| formula | space group | theory | density of states within about 0.4 eV of the Fermi level [states/eV per atom] |
|---|---|---|---|
| CaPt₃Cu₂ | P6/mmm | HSE06 | 0.318 |